First-principles data

rhombohedral AuAg₃In (space group R3m, #160) (under biaxial strain of -0.75% in the (0001) plane) was studied in r2SCAN meta-GGA (remark: doubtful), where its density of states within about 0.2 eV of the Fermi energy equals 0.319 states/eV per atom and its energy relative to the unstrained structure equals 0.840 meV per atom.

trigonal AlBNSb (space group P3m1, #156) was studied in r2SCAN meta-GGA, where its density of states within about 0.2 eV of the Fermi energy equals 0.073 states/eV per atom, its isotropic shear modulus μ (Hill approximation) equals 54.03 GPa, its Hill Young's modulus E_H equals 141.3 GPa, its elastic stiffness constant C11 equals 260.4 GPa, its elastic stiffness constant C12 equals 79.75 GPa and its elastic stiffness constant C13 equals 38.47 GPa.

L12 Ni₃Ge (space group Pm-3m, #221) was studied in r2SCAN meta-GGA (remark: doubtful), where its density of states within about 0.2 eV of the Fermi energy equals 0.483 states/eV per atom.

Within AM05, tetragonal YLuP₄C₄ (space group P4/m, #83) is found to have a density of states within about 0.2 eV of the Fermi energy of 0.441 states/eV per atom.

Within DFT (PBEsol), rhombohedral AuSbS₂ (space group R-3m, #166) is found to have a density of states within about 0.2 eV of the Fermi energy of 0.298 states/eV per atom and an average Fermi velocity of 6.624 10⁵ m/s.

hexagonal TlPb₂ (space group P6/mmm, #191) was studied in revPBE, where its density of states within about 0.2 eV of the Fermi energy equals 0.560 states/eV per atom.

GaAs (space group P4/mmm) was studied in DFT (PBEsol) (remark: doubtful), where its density of states within about 0.2 eV of the Fermi energy equals 0.493 states/eV per atom and its average Fermi velocity equals 9.491 10⁵ m/s.

Within DFT (PBEsol), WC-type MoP is found to have a density of states within about 0.2 eV of the Fermi energy of 0.382 states/eV per atom and an average Fermi velocity of 6.343 10⁵ m/s.

monoclinic Ti₂IrPtSi₄ (space group Pm, #6) was studied in r²SCAN+rVV10, where its density of states within about 0.2 eV of the Fermi energy equals 0.404 states/eV per atom.

Sc3BTl (space group Pm-3m) was studied in DFT (PBE), where its density of states within about 0.2 eV of the Fermi energy equals 0.901 states/eV per atom, its isotropic shear modulus μ (Hill approximation) equals 54.67 GPa, its Hill Young's modulus E_H equals 132.5 GPa, its elastic stiffness constant C11 equals 161.3 GPa, its elastic stiffness constant C12 equals 34.38 GPa and its elastic stiffness constant C44 equals 49.47 GPa.

Within DFT (PBEsol), cubic In₄CN₃ (space group Pm-3m, #221) is found to have a density of states within about 0.2 eV of the Fermi energy of 0.317 states/eV per atom.

Within DFT-LDA, orthorhombic Al₄P₂AsN (space group Pmm2, #25) (at 1.5 GPa) is found to have a density of states within about 0.2 eV of the Fermi energy of 0.036 states/eV per atom.